First-principles data

According to r2SCAN+rVV10 on rescaled PBEsol geometries, the close-packed step with a triangular microfacet (type B) between (111) terraces of cubic Cu (Fm-3m) (no reconstruction, monolayer-high) (remark: not checked against measurements; not resolved from the numerical error) has a step-step repulsion coefficient A (in an energy per length of A/w² for terraces of width w) of 171 meV Å.

According to GGA-PBEsol, the [01-1] step (for a miscut toward (111)) on the (211) surface of cubic W (Im-3m) (no reconstruction, monolayer-high) (remark: not checked against measurements; not converged with the slab's thickness or the k-mesh; not resolved from the numerical error) has a step-step repulsion coefficient A (in an energy per length of A/w² for terraces of width w) of -499 meV Å.

At the GGA-PBEsol level, the step running along the [1-10] direction on the (110) facet of cubic Rh (Fm-3m) (no reconstruction, monolayer-high) (remark: not checked against measurements; not converged with the slab's thickness or the k-mesh; not resolved from the numerical error) shows a step-step repulsion coefficient A (in an energy per length of A/w² for terraces of width w) of 87 meV Å.